Cs2GaInI6 (space group P4/mmm) / MACE-MPA-0 (machine-learned potential) / B0: 14 GPa
VNi3Se4 (space group P-42m) / r2SCAN / cell parameter a: 5.311 angstrom / lattice constant c: 5.434 angstrom / theoretical density: 5.882 g/cm³ / nearest-neighbor distance averaged over all atoms: 2.341 angstrom / shortest Se–neighbor distance in the first coordination shell: 2.335 angstrom / longest Se–neighbour distance in the first coordination sphere: 2.375 angstrom